Computed values

Compound & Symmetry & Theory & Result \\
\hline
A-site-ordered perovskite GdCu₃Fe₄O₁₂ & - & r2SCAN+U shifted to the HSE06 gap & static refractive index n(0) 2.82; ion-clamped dielectric constant 7.95; RI at 589 nm 3.96; E_onset (direct absorption, α = 1/μm) 2.09 eV; calculated absorption edge offset above E_g 0.00 eV; E_onset (direct absorption, α = 10/μm) 2.22 eV \\
Ba2Sr3Si7 & P-62m & r2SCAN & real part of the dielectric constant at a wavelength of 633 nm 10; ε_2 at 633 nm 8.3 \\
ordered Rb₀.₅K₁.₅NaAs & No. 156 & r2SCAN+rVV10 & ΔE_f -0.51 eV atom⁻¹ \\
YRh₂Sn₄ & No. 62 & r2SCAN & electronic density of states at the Fermi level N(E_F) 0.28 per eV per atom \\
lithium trisilicate (Li₂Si₃O₇) & No. 57 & r2SCAN shifted to the HSE06 gap & E_onset (direct absorption, α = 1/μm) 7.61 eV; calculated absorption edge offset above E_g 0.42 eV; E_onset (direct absorption, α = 10/μm) 9.00 eV; α_direct at λ = 589 nm 0.00 per μm; ideal PCE at 0.5 μm absorber thickness (direct transitions only) 0.0 % \\
MgSc2Te4 & Fd-3m & r2SCAN+rVV10 & energy separation between the two highest valence bands 0.00 eV \\
ThRu4P12 & Im-3 & r2SCAN & Pugh's ratio B/G 1.39; speed of sound (longitudinal) 7.40 km/s; transverse sound velocity 4.48 km/s; Debye-averaged speed of sound 4.96 km/s; θ_D 592 K; minimum lattice contribution to the thermal conductivity 1.5 W/m-K \\
Sr3AsP2 & P-62m & r2SCAN+rVV10 & smallest phosphorus–phosphorus separation d_min 2.33 Å; smallest arsenic–arsenic separation d_min 2.47 Å; nearest-neighbour Sr–P distance 3.03 Å; nearest-neighbour Sr–As distance 3.12 Å \\